Computed values

Crystal & System & Method & Remark & ⁷¹Ga quadrupole coupling C_Q (eQV_zz/h) [MHz] & Quadrupolar asymmetry parameter η_Q \\
\hline
amorphous InGaZnO₄ quenched at 270 K/ps & Ga atom (bonded to 4 O at 1.81 to 1.93 Å), quenched sample no. 6, free of defects & r2SCAN & such values missed their lab check; a learned potential made the glass & 17.4 & 0.64 \\